[ωB97X-D3(BJ)] intermediate in the gas-phase exchange of ligands between IrCl(CO)3 and SiH(CH3)3 to give IrH(CO)3 and SiCl(CH3)3, singlet state, reacting bonds present: old Ir–Cl and new Ir–H only: Ir–Cl separation for the bond that undergoes scission in the reaction = 2.39 Å, MBO of the Ir–Cl bond that breaks in the reaction = 0.67, Si–H separation for the bond that undergoes scission in the reaction = 2.66 Å, MBO of the Si–H bond that breaks in the reaction = 0.09, Ir-H internuclear distance for the bond formed in going from reactants to products = 1.61 Å, Mayer bond order of the Ir–H bond formed in the reaction = 0.77